Formula & Space group & Theory & Volume [Å³/atom] \\
\hline
orthorhombic Sc$_4$PdAg & Cmmm & HSE06 & 21.6 \\
trigonal Y$_3$PdHg$_2$ & P$\bar{3}$m1 & PBEsol & 23.3 \\